Calculated properties

We ran ωB97M-V//ωB97X-D3(BJ) on the gas-phase oxidative addition MoCp2 + CH3OH → MoH(CH3O)Cp2 (remark: this method missed its lab check on transition metals' reaction enthalpies) and found that its Gibbs energy of reaction at 100 °C and 1 bar is -5.6 kJ/mol, its Gibbs energy of reaction at 200 °C and 1 bar is 13.0 kJ/mol and its Gibbs energy of reaction at 300 °C and 1 bar is 31.4 kJ/mol.

We ran ωB97M-V//ωB97X-D3(BJ) on the formation of RuH(CH2CHCHCH2)(SiHCl2)(CO)2 from Ru(CH2CHCHCH2)(CO)2 and SiH2Cl2 by gas-phase oxidative addition (remark: this method missed its lab check on transition metals' reaction enthalpies; a species has a lower, rearranged form; the bond is only partly broken in the product) and found that its Gibbs energy of reaction at 100 °C and 1 bar is -69.5 kJ/mol, its Gibbs energy of reaction at 200 °C and 1 bar is -50.1 kJ/mol, its Gibbs energy of reaction at 300 °C and 1 bar is -30.8 kJ/mol and its Gibbs energy of reaction at 400 °C and 1 bar is -11.6 kJ/mol.